Calculated properties

Within r2SCAN+rVV10, ThPo2Cl2 [C2/m] is found to have a band centre from the Fermi level (filled shells, Cl 3p) of -4.75 eV.